Computed values

BeSnAsP (I212121), C on As's site, in the growth that favours it most
functional: r2SCAN with HSE06 band edges
charge-state 0 formation energy (E$_F$ at the VB maximum): 2.78 eV
charge-state -1 formation energy (E$_F$ at the VB maximum): 2.81 eV